Computed values

Crystal & Symmetry & Functional & Result \\
\hline
(20$\bar{2}$1)-oriented SrMg$_2$Sb$_2$ surface & P$\bar{3}$m1 & r2SCAN meta-GGA & surface energy σ 0.6 J m⁻² \\
Sc$_3$TaN$_4$ & Cmmm & r2SCAN meta-GGA & V/N 11 Å3/atom \\
(100)-oriented Sc$_5$Co surface & C2/m & r2SCAN meta-GGA & vacuum work function 3.2 eV \\
MgV$_4$O$_{10}$ & P2$_1$ & r²SCAN+U & calculated E$_{gap}$ 1.4 eV \\
orthorhombic ZnSnN2 & Pna21 & HSE06 hybrid DFT & calculated direct band gap 1.36 eV \\
BiMnVO$_5$ & P$\bar{1}$ & r²SCAN+U & V/N 14 Å3/atom \\
TeO3 & R-3c & diffusion Monte Carlo on cohesion (with LDA's fixed nodes) & diffusion Monte Carlo cohesive energy 3.23 eV/atom \\
AgZn$_2$GaSe$_4$ & I$\bar{4}$ & r2SCAN meta-GGA & V/N 24 Å3/atom \\
Gd$_2$Ni$_8$P & Amm2 & r2SCAN meta-GGA & calculated E$_{gap}$ 0.0 eV \\
AlSi6As & R3m & r²SCAN+rVV10 & magnetic moment 0.0 μ_B/atom \\
NaGaH$_3$ & P2$_1$/c & HSE06 hybrid DFT & calculated E$_{gap}$ 4.3 eV \\
NaI$_3$O$_8$ & P$\bar{4}$ & r2SCAN meta-GGA & V/N 16 Å3/atom \\
MnCu$_7$ & Fm$\bar{3}$m & r2SCAN meta-GGA & V/N 12 Å3/atom \\
MnRuAs4 & P2/m & r²SCAN+DMFT at 600 K with a fixed double counting & relative DMFT spectral weight of the magnetic ions at the poorer gap edge (taken as 0 for no gap or a gap set by a wide band) 0.00 % \\
(105)-oriented La$_2$SnSe surface & I4$_1$/amd & r²SCAN+rVV10 & surface energy σ 0.9 J m⁻² \\
Rb$_7$NbAs$_4$ & Pmn2$_1$ & r²SCAN+rVV10 & modulus of rigidity (G) 6 GPa; Young's modulus E 17 GPa \\